Computed values

WC predicts that CaSb (P6_3/mmc, No. 194) (under biaxial strain of +4.5% in the (0001) plane, other dimensions fixed) (remark: doubtful: the k-mesh, or the interpolation on it, may be too coarse) has an energy relative to the unstrained structure of 34.07 meV per atom and a half-trace of the in-plane stress tensor (compression negative) of 3.615 GPa.